MgPb3S2Se2 [R-3m], (10-10) surface, 3.6 Å film by AM05 -> ionization energy 4.25 eV
Cd2HgS2Te [I-4m2], (100)-oriented surface, 8.6 Å film by r²SCAN+D4 -> ionization energy 5.54 eV
EuI2 [Pnma], (100)-oriented surface, 12.1 Å film by GGA-PBEsol -> ionization energy 3.83 eV
CuB2C8N8, sheet by HISS -> ionization energy 11.41 eV
Cs2CeCl6 [P-3m1], (0001) surface, 18.0 Å film by HSE06 hybrid DFT -> ionization energy 7.85 eV
YBiO2I2, sheet by GGA-PBEsol (remark: doubtful) -> ionization energy 6.19 eV
Al2O3 [P21/c], (001) surface, 5.0 Å film by r²SCAN+D3(BJ)-ATM -> ionization energy 7.21 eV
BaCdS2 [Pnma], (001)-oriented surface, 13.8 Å film by HISS -> ionization energy 6.84 eV
CsICl6 [R-3m], (11-20)-oriented surface, 5.0 Å film by GGA-PBEsol -> ionization energy 7.28 eV
NaHgPS4 [I-4], (100)-oriented surface, 12.7 Å film by GGA-PBEsol (remark: doubtful: the cells may differ in a second way, such as a distortion that only some of them made, so their differences needn't come from the stated change) -> ionization energy 5.64 eV
ordered In0.8Ga0.2P0.2As0.8 [Cm], (010)-oriented surface, 4.2 Å film by r²SCAN+rVV10 -> ionization energy 5.39 eV
As2S2Se [P2_1/c], sheet, 2 layers by rVV10 -> ionization energy 5.65 eV
RbNaTeBr6 [P312], (11-20) surface, 11.0 Å film by r2SCAN meta-GGA -> ionization energy 6.18 eV
K2PbSn2Se4 [C2/m], (010)-oriented surface, 4.2 Å film by r2SCAN meta-GGA -> ionization energy 4.90 eV
ZrWMoS6 [Cm], sheet, 1 layer by rMS-RPBEl -> ionization energy 6.06 eV
Ag2CdSiSeTe3 [Cm], (010)-oriented surface, 13.1 Å film by r2SCAN meta-GGA -> ionization energy 5.46 eV
ordered BeSn0.5Ge0.5P2 [I-4], (100)-oriented surface, 10.5 Å film by DFT-LDA (remark: doubtful: the cells may differ in a second way, such as a distortion that only some of them made, so their differences needn't come from the stated change) -> ionization energy 5.04 eV
AgGaP2Se6 [P-31c], sheet, 2 layers by SCAN -> ionization energy 5.65 eV
Ag3AsS4 [Pmn2_1], (100)-oriented surface, 11.6 Å film by GGA-PBEsol -> ionization energy 5.62 eV
wolframite-type GaTaO4 [P2/c], (010) surface, 5.6 Å film by r²SCAN+rVV10 (remark: doubtful: the cells may differ in a second way, such as a distortion that only some of them made, so their differences needn't come from the stated change) -> ionization energy 7.80 eV
Cs2SnHg2Te4 [C2/m], (010)-oriented surface, 9.4 Å film by r2SCAN meta-GGA -> ionization energy 3.94 eV
MgYCuP2 [P3m1], (11-20)-oriented surface, 12.0 Å film by r2SCAN meta-GGA -> ionization energy 3.90 eV
RbLiSe [P4/nmm], (100)-oriented surface, 20.5 Å film by SCAN -> ionization energy 4.12 eV
PbTe2 [Pa-3], (001)-oriented surface, 15.3 Å film by DFT-LDA -> ionization energy 4.52 eV